DFT results

* zincblende GaAs, H_i-N_As complex, charge 0, C3v symmetry, local vibrational mode: the highest of 4, mainly a stretch of N-H: RPBE at r2SCAN's lattice ω_harm (64-site cell, 1 k-point) 2876 cm^-1
* 2H-MoS2 [P63/mmc], N_S-C_S complex, 2H polytype, at the measured lattice, charge -1, C3v symmetry, local vibrational mode: the 3rd highest of 4, 2-fold degenerate: HSE06 wave number within the harmonic approximation 660 cm^-1
* monoclinic ZrO2 [P21/c], F_i-Si_Zr complex, charge -1, C1 symmetry, local vibrational mode: the 2nd highest of 4, mainly a stretch of O-Si: RPBE at r2SCAN's lattice (remark: its lab check passed, but had no case like this) wave number within the harmonic approximation 1013 cm^-1
* amorphous Al2O3 with 7.2 OH/nm², band of the O-H stretch of hydrogen-bonded OH bonded to two Al (the lower in wavenumber of 2 such; one mode per cell) at the reacting site after the step O-H* + HfCl4 → O-HfCl3* + HCl, 1.1 nm² supercell: r2SCAN+rVV10 (remark: such values missed their lab check in r2SCAN+rVV10; one small patch, and a learned potential made the glass; other bonds also changed, which the equation doesn't show; the product may have lower forms) wave number (harmonic) 2997 cm^-1, vibrational wavenumber in the harmonic approximation with hydrogen exchanged for deuterium 2185 cm^-1
* CaF2 [Fm-3m], O on F's site next to O on F's site, charge 0, D2h symmetry, local vibrational mode: the highest of 3, mainly a stretch of O-O: HSE06 at r2SCAN's lattice wave number within the harmonic approximation 872 cm^-1
* amorphous SiO2 with 4.1 OH/nm², band of the Si-O stretch of O bonded to Hf and Si (mixed with the C-C stretch of CH3 bonded to C; the higher in wavenumber of 2 such; one mode per cell) at the reacting site before the step (O)2Hf(NEtMe)2* + H2O → (O)2Hf(NEtMe)(OH)* + HNEtMe (earlier: Hf(NEtMe)4 binds at O-H and loses NEtMe as HNEtMe, then the grafted group loses NEtMe as HNEtMe to another O-H), 1.5 nm² supercell: r2SCAN+rVV10 (remark: such values missed their lab check in r2SCAN+rVV10; one small patch, and a learned potential made the glass) wave number (harmonic) 1065 cm^-1
* o-HfO2 [Pca21], H_i-Y_Hf complex, charge -2, C1 symmetry, local vibrational mode: the highest of 3: r²SCAN wave number within the harmonic approximation 1502 cm^-1, ω_harm (96-site cell, 1 k-point) 1504 cm^-1, harmonic LVM frequency ω after D-for-H substitution at the defect 1075 cm^-1
* β-Si3N4(0001) with 6.0 NH2 and 6.0 NH per nm², band of the twist of NH2 bonded to Hf and Si (mixed with the wag of NH2 bonded to Hf and Si; 2 modes per cell) at the reacting site before the step N-H* + N-HfCl3* → (N)2HfCl2* + HCl (earlier: HfCl4 binds at N-H and loses Cl as HCl), 1.5 nm² cell: r2SCAN+rVV10 (remark: such values missed their lab check in r2SCAN+rVV10) harmonic freq. (intensity-weighted avg.) 972 cm^-1, vibrational wavenumber in the harmonic approximation with hydrogen exchanged for deuterium 743 cm^-1
* bare Mo(110), gain peak (mostly the antisymmetric C-H stretch of CH3 bonded to C) in the infrared difference spectrum (after less before, reacting groups only, field normal to the surface, 20 cm-1 line width) of the step AlMe2(OiPr) → AlMe(OiPr)* + Me*, 1.1 nm² cell: r2SCAN+rVV10 (remark: such values missed their lab check in r2SCAN+rVV10; the product may have lower forms) wave number (harmonic) 3083 cm^-1
* amorphous InGaZnO4 with 6.9 OH/nm², band of the bend of OH bonded to two Zn (mixed with the bend of OH bonded to Ga; the higher in wavenumber of 2 such; one mode per cell) at the reacting site before the step O-SiH2(NEt2)* + H2O → O-SiH2(OH)* + HNEt2 (earlier: SiH2(NEt2)2 binds at O-H and loses NEt2 as HNEt2), 1.2 nm² supercell: rev-vdW-DF2 (remark: such values missed their lab check in r2SCAN+rVV10; one small patch, and a learned potential made the glass) wave number (harmonic) 911 cm^-1
* rutile GeO2, N_O-Ga_Ge complex, charge +4, C1 symmetry, further mode above the host's phonon bands: the highest of 3, largest on an O with 3 Ge as neighbours: r²SCAN wave number within the harmonic approximation 907 cm^-1
* ZrSiO4 [I41/amd], H_i-Al_Si complex, charge 0, C1 symmetry, local vibrational mode: the 2nd highest of 4, a bend or wag of H across its bond to O: HSE06 at r2SCAN's lattice (remark: may lie within the host's longitudinal optical band) wave number within the harmonic approximation 1159 cm^-1
* pristine Ru(0001), band of the antisymmetric N-C stretch of CH3 bonded to N (mixed with the rock of CH3 bonded to N; the lower in wavenumber of 2 such; one mode per cell) at the reacting site after the step Hf(NMe2)4 → Hf(NMe2)3* + NMe2*, 1.0 nm² supercell: PBEsol (remark: such values missed their lab check in r2SCAN+rVV10; the product may have lower forms) wave number (harmonic) 1007 cm^-1
* 4H-SiC, V_Si-C_Si complex, 4H polytype, charge -2, Cs symmetry, local vibrational mode: the 4th highest of 4 found about its light atoms, in a phonon gap: r²SCAN (remark: its lab check passed, but had no case like this; the ground state's spin is unsure; further local modes may be missing) wave number within the harmonic approximation 643 cm^-1
* cubic Y2O3 [Ia-3], Si on Y's site next to Si on Y's site, charge +2, C1 symmetry, local vibrational mode: the 2nd highest of 8: PBEsol at r2SCAN's lattice (remark: its lab check passed, but had no case like this) wave number within the harmonic approximation 791 cm^-1
* O-terminated TiN(111) (a full O layer at the next N sites) with H on 1/3 of the O atoms, loss peak (mostly the O-H stretch of OH bonded to three Ti) in the infrared difference spectrum (after less before, reacting groups only, field normal to the surface, 20 cm-1 line width) of the step O-H* + MoO2Cl2 → O-MoO2Cl* + HCl, 0.9 nm² supercell: r2SCAN+rVV10 (remark: such values missed their lab check in r2SCAN+rVV10; an idealized termination; the product may have lower forms) wave number (harmonic) 3779 cm^-1
* HfZrO4 [Pc], interstitial O next to interstitial O, polar orthorhombic phase, Hf and Zr in alternate (001) planes, charge +2, at a 3-fold site of O, C1 symmetry, local vibrational mode: the highest of 3, mainly a stretch of O-O: r²SCAN (remark: its lab check passed, but had no case like this; the structure may be metastable in r2SCAN) wave number within the harmonic approximation 942 cm^-1, ω_harm (96-site cell, 1 k-point) 951 cm^-1, harmonic mode frequency, ¹⁶O/¹⁸O substitution at one nearby O together with the O of shortest nearest-neighbour distance among the defect's 3 914 cm^-1, harmonic wavenumber after ¹⁶O → ¹⁸O isotope substitution at an O site 1.46 Å from the defect O atom 920 cm^-1
* 2H-WS2, V_W-C_S complex, 2H polytype, at the measured lattice, charge -2, C1 symmetry, local vibrational mode: the 3rd highest of 4: RPBE wave number within the harmonic approximation 513 cm^-1
* wurtzite GaN, N_i-Ge_Ga complex, charge +1, C1 but nearly Cs symmetry, local vibrational mode: the 2nd highest of 4, an asymmetric Ge-N-Ga stretch: HSE06 at r2SCAN's lattice wave number within the harmonic approximation 815 cm^-1
* cubic InP [F-43m], Se_P-P_In complex, charge +1, C3v symmetry, local vibrational mode: the 2nd highest of 5: HSE06 at r2SCAN's lattice (remark: may lie within the host's longitudinal optical band) ω_harm (64-site cell, 1 k-point) 370 cm^-1
* H-terminated Si(111) (apart from the reaction site), band of the Si-B stretch of BH3 bonded to Si (one mode per cell) at the reacting site after the step B2H6(g) → BH3* + BH3(g) (at two neighbouring top atoms (bare Si and bare Si)), 1.2 nm² supercell: rev-vdW-DF2 (remark: the product may have lower forms) wave number (harmonic) 521 cm^-1
* hexagonal La2O3 [P-3m1], point defect Al_La, charge -1, Cs but nearly C3v symmetry, local vibrational mode: the 4th highest of 4, mainly a stretch of O-Al: r²SCAN (remark: its lab check passed, but had no case like this) wave number within the harmonic approximation 610 cm^-1, ω_harm (¹⁶O→¹⁸O, one O at 1.81 Å from defect Al) 599 cm^-1
* clean Si0.5Ge0.5(001) with the 2×1 reconstruction, band of the Si-Si stretch of SiH3 bonded to Si (mixed with the motion of the slab's own bonds; one mode per cell) at the reacting site after the step Si2H6(g) → Si2H5* + H* (at the two atoms of one dimer (bare Si and bare Si)), 2.5 nm² supercell: r2SCAN+rVV10 (remark: the product may have lower forms) wave number (harmonic) 414 cm^-1, vibrational wavenumber in the harmonic approximation with hydrogen exchanged for deuterium 391 cm^-1
* B4 ZnO, Li_Zn-Al_Zn complex, charge 0, Cs symmetry, local vibrational mode: the 7th highest of 10, in a phonon gap: r²SCAN (remark: its lab check passed, but had no case like this) wave number within the harmonic approximation 351 cm^-1, harmonic frequency with ⁶Li replacing ⁷Li at the defect's Li site 354 cm^-1